At the PBE0-D3(BJ) level, gaseous V(CF3)4 shows a R(V-C), central atom-ligand of 2.019 Å, an intrinsic atomic orbital charge on the central V of 1.11 e and a net atomic charge of the central vanadium atom by Bader partitioning of 1.77 e.